Calculated properties

Q: What does DFT (r2SCAN) give for the (111) intermetallic Ti4ZnGa3 surface (Fmmm)?
A: The surface energy is 2.01 J/m².

Q: What does DFT (r2SCAN) give for the (001) surface plane of TlCu4Te3 (thallium copper telluride) (P4/mmm)?
A: The work function is 3.66 eV.

Q: What does DFT (r2SCAN) give for YInTe2 (R-3m)?
A: The energy of formation is -1.16 eV per atom.

Task: estimate the DFT (r2SCAN) result for the (01-1) surface plane of Mg16Hf7MoO32 (magnesium hafnium molybdenum oxide) (C2/m).
Answer: surface energy 1.30 J/m²

Q: What does DFT (r2SCAN) give for MgPd2Sb (magnesium palladium antimonide) (Fm-3m)?
A: The volume is 17.1 Å³ per atom.

Q: What does DFT (r2SCAN) give for the neutral oxygen vacancy in Sr4Ru2O9 (strontium ruthenium oxide) (P321) (O-rich conditions)?
A: The defect formation energy is 3.42 eV.

Task: estimate the r²SCAN+rVV10 result for δ-GaSe (P6_3mc) (orbitals: Ga Se).
Answer: exfoliation energy 15.3 meV/Å², share of Ga s at the top of a free layer's filled states 6 %, share of Ga p at the top of a free layer's filled states 17 %, share of Se s at the top of a free layer's filled states 0.00 %, share of Se p at the top of a free layer's filled states 73 % and share of Ga s at the bottom of a free layer's empty states 33 %

Q: What does DFT (r2SCAN) give for NaYSe2 (Pmmn)?
A: The net moment is 0.00 μB per atom.

Task: estimate the r²SCAN+rVV10 result for the (100) surface plane of GdBiCr2O8 (gadolinium bismuth chromium oxide) (I-4m2).
Answer: work function 5.21 eV

Q: What does hybrid DFT (HSE06) give for Mg4CdAl3Cr4S16 (P2/m) (remark: the magnetic order is undecided)?
A: The net moment is 0.00 μB per atom.

Q: What does DFT-PBEsol give for intermetallic Ir7Ga (Fm-3m)?
A: The computed band gap is 0.00 eV.

Q: What does DFT (r2SCAN) give for intermetallic Sc3MgIn4 (P4/mmm)?
A: The largest atomic moment is 0.47 μB, the magnetisation is 0.00 T, the size of the spin polarisation at Fermi level is 0.00 % and the lead of parallel spins over the best other order is -6 meV per magnetic atom.

Q: What does DFT-PBEsol give for intermetallic Pd2Bi (I4/mmm)?
A: The volume is 18.1 Å³ per atom.

Task: estimate the DFT (r2SCAN) result for the (121) surface of FePd4 (I4/m) (remark: on (121), O next to Fe and Pd, H to Pd).
Answer: energy of H2O's fragments side by side in r2SCAN -0.53 eV

Q: What does r²SCANh give for CdGaPS (R3m)?
A: The computed least direct gap is 2.24 eV, the computed band gap with spin-orbit coupling is 2.22 eV, the density is 4.55 g/cm³ and the energy above competing phases is 41 meV/atom.

Task: estimate the hybrid DFT (HSE06) result for LiU3O8 (lithium uranium oxide) (Amm2).
Answer: computed least direct gap 3.48 eV